Calculated properties

| formula | method | E_rel (start = 0) [eV] |
|---|---|---|
| Si: silicon with 3 Si removed, in charge state −2, structure d551b6 | PBEsol | -1.34 |